| formula | space group | method | net magnetic moment μ [μB/atom] |
|---|---|---|---|
| KTlUCl₆ | P3̄1c, No. 163 | r2SCAN+U | 0.2 |
| K₄Np₃ZrS₈ | R3̄m, No. 166 | r2SCAN+rVV10 | 0.0 |
| Rb₄AcU₃Te₈ | R3̄m, No. 166 | r2SCAN+rVV10 | 0.6 |
| Cu3MnO6 | P21/c | r2SCAN+U | 0.2 |
| Fe₇Ni | I4/mmm, No. 139 | DFT-r2SCAN | 2.5 |
| Ca₂MnSe₃ | Pnma, No. 62 | DFT-r2SCAN | 0.0 |
| V₅Ru₆In | Immm, No. 71 | DFT-r2SCAN | 0.3 |
| Sr3P | Pnma | r2SCAN+rVV10 | 0.2 |